Q: What does DFT-LDA give for a substitutional Au impurity at the Mg site (Au_Mg) (site 3 of 3) in Mg₄STe₃ (Pmn2₁) (1 in 16)?
A: The cell spin magnetic moment is 0.999 μB and the highest spin moment of any atom is 0.187 μB.

Q: What does HSE give for a substitutional Ir impurity at the Mg site (Ir_Mg) in MgCu₂O₃ (Pmmn) (1 in 8) (remark: doubtful)?
A: The cell spin magnetic moment is 7 μB.

Q: What does rVV10+U give for a substitutional Mn impurity at the Cu site (Mn_Cu) in CuSbTe (Pnma) (1 in 8) (remark: doubtful: the moment doesn't fit the electron count, so bands are partly filled on this k-mesh)?
A: The cell spin magnetic moment is 4.922 μB and the highest spin moment of any atom is 4.608 μB.

Q: What does BEEF-vdW give for a substitutional Pd impurity at the Li site (Pd_Li) (site 3 of 4) in Li₄CuCl₅ (R3m) (1 in 16)?
A: The cell spin magnetic moment is 1 μB and the highest spin moment of any atom is 0.533 μB.

Task: estimate the r²SCAN result for a substitutional Cd impurity at the Mn site (Cd_Mn) (next to 4 Nb and 4 Ti) in Ti₃NbMn₄ (Pmmm) (12.5% Cd) (remark: doubtful).
Answer: cell spin magnetic moment 3.351 μB

Q: What does DFT-LDA give for a substitutional Te impurity at the Br site (Te_Br) (site 2 of 2) in KTl₂Br₃ (C2/m) (1 in 15)?
A: The cell spin magnetic moment is 1 μB and the highest spin moment of any atom is 0.215 μB.

Q: What does GGA-PBEsol give for Li substituting for Mg (site 1 of 5) in Mg5Zn3O8 (P3m1) (1 in 15) (remark: doubtful: the moment doesn't fit the electron count, so bands are partly filled on this k-mesh)?
A: The cell spin magnetic moment is 0.837 μB and the highest spin moment of any atom is 0.072 μB.

Task: estimate the r2SCAN+D3(BJ) result for a substitutional P impurity at the Se site (P_Se) (site 3 of 3) in ZrSn₂Se₆ (P3̄m1) (1 in 24) (remark: doubtful).
Answer: cell spin magnetic moment 0.996 μB